Si(NHSiH3)3-NH2 + HCl reaction in water (Si–N bond breaking, silicon nitride cluster model), 3 further explicit waters, etchant at 1 mol/L, its parts already together, associative path; ωB97M-V/C-PCM//B3LYP-D4 (remark: this method missed its lab check; ωB97M-V's Si-N barriers are far below those from measured etch rates); overall free-energy barrier ΔG‡ (25 °C, largest climb from the reactants or any earlier minimum): 64.8 kJ mol⁻¹; log10 k (Eyring, per bond, k in s⁻¹, 25 °C, 1 M preassociated etchant): 1.4
aqueous Ge-Si scission with F⁻ as the etching species (GeH(SiH3)F-SiH3 cluster for SiGe), 3 further explicit waters, etchant at 1 mol/L, an alternative to the lowest path found, direct path with no adduct; ωB97M-V/C-PCM//B3LYP-D4 (remark: this method missed its lab check; rough, as a constrained structure stands in for a saddle; ωB97M-V's barriers for Ge and SiGe are far above those from measured etch rates); overall free-energy barrier ΔG‡ (25 °C, largest climb from the reactants or any earlier minimum): 135.7 kJ mol⁻¹
splitting of the germanium–hydrogen bond of GeH2(SiH3)–H (a cluster mimicking SiGe) by the HF2⁻ anion in water, 3 further explicit waters, etchant at 1 mol/L, direct path with no adduct; LC-ωPBE-D3(BJ)/SMD//B3LYP-D4 (remark: this method missed its lab check; ωB97M-V's barriers for Ge and SiGe are far above those from measured etch rates); overall free-energy barrier ΔG‡ (25 °C, largest climb from the reactants or any earlier minimum): 136.1 kJ mol⁻¹; common logarithm of the transition-state theory (TST) rate per bond per second in 1 molar etchant at 25 °C: -11.0
aqueous cleavage of the Sn-O bond of Sn(OH)3-OGa(OH)2(H2O) (a cluster model of an oxide of In, Ga, Zn or Sn, such as IGZO or ITO) by H3PO4, 3 further explicit waters, etchant at 1 mol/L, a path on which the metal first binds the new group; ωB97M-V/C-PCM//B3LYP-D4 (remark: this method missed its lab check; rough, as its top isn't a saddle; the metal has fewer neighbors than in many solids, so may react far more easily than its film; the metal may hold too few waters; ωB97M-V's barriers on metals are below measured ones; forms with a further bridge, which can be much lower, were left out); overall free-energy barrier ΔG‡ (25 °C, largest climb from the reactants or any earlier minimum): 92.0 kJ mol⁻¹; common logarithm of the transition-state theory (TST) rate per bond per second in 1 molar etchant at 25 °C: -3.3
aqueous cleavage of the Si-N bond of Si(NH2)2(OH)-NHSiH3 (a cluster model of silicon nitride) by water (helped by NH4⁺), 3 further explicit waters, etchant at 1 mol/L, an alternative to the lowest path found, associative path; PBE0-D3(BJ)/SMD//B3LYP-D4 (remark: this method missed its lab check; a structure keeps a stray imaginary mode; ωB97M-V's Si-N barriers are far below those from measured etch rates); overall free-energy barrier ΔG‡ (25 °C, largest climb from the reactants or any earlier minimum): 44.2 kJ mol⁻¹
SiF3-N(SiH3)2 + H2O reaction in aqueous solution (H2PO4⁻-assisted Si–N cleavage, silicon nitride cluster model), 3 further explicit waters, etchant at 1 mol/L, an alternative to the lowest path found, associative path; ωB97M-V/C-PCM//B3LYP-D4 (remark: this method missed its lab check; ωB97M-V's Si-N barriers are far below those from measured etch rates); overall free-energy barrier ΔG‡ (25 °C, largest climb from the reactants or any earlier minimum): 67.3 kJ mol⁻¹
the aqueous cleavage of the W-O bond of WO2(OH)-OWO2OH (a cluster model of WO3) by HF with H3O⁺, 3 further explicit waters, etchant at 1 mol/L, its parts already together, a path on which the metal first binds the new group; PBE0-D3(BJ)/SMD//B3LYP-D4 (remark: this method missed its lab check; the metal has fewer neighbors than in many solids, so may react far more easily than its film; the metal may hold too few waters; ωB97M-V's barriers on metals are below measured ones; forms with a further bridge, which can be much lower, were left out); overall free-energy barrier ΔG‡ (25 °C, largest climb from the reactants or any earlier minimum): 46.9 kJ mol⁻¹; log10 k (Eyring, per bond, k in s⁻¹, 25 °C, 1 M preassociated etchant): 4.6
aqueous cleavage of the Si-O bond of Si(OH)-O at a bridgehead of the cage Si(OSiH2O)3SiH (a cluster model of SiO2) by F⁻, 3 further explicit waters, etchant at 1 mol/L, associative path; r²SCAN-D4/SMD//B3LYP-D4 (remark: this method missed its lab check); overall free-energy barrier ΔG‡ (25 °C, largest climb from the reactants or any earlier minimum): 47.4 kJ mol⁻¹; common logarithm of the transition-state theory (TST) rate per bond per second in 1 molar etchant at 25 °C: 4.5